formula; space group; theory; frequency of the strongest IR mode [1/cm]; IR intensity of the most intense mode [km/mol]; total IR intensity [km/mol]; largest ωLO among the polar modes [1/cm]
TaSrAsO6; P312, no. 149; r2SCAN; 473; 3460; 7421; 721
MnPdTeO6; P-31c; r2SCAN+U and HSE06; 517; 3273; 5492; 687